Simulation summary

Compound, Method, Transition-state B–B bond length for the bond being broken [Å], "ν_imag of the transition state (magnitude, slab frozen) [1/cm]", "Q_ads^TS (Bader, net) [e]", ZPE correction to the forward barrier [eV]
*BBB → *B2 + *B over Ir(111), rev-vdW-DF2, 2.18, 294, 0.79, -0.03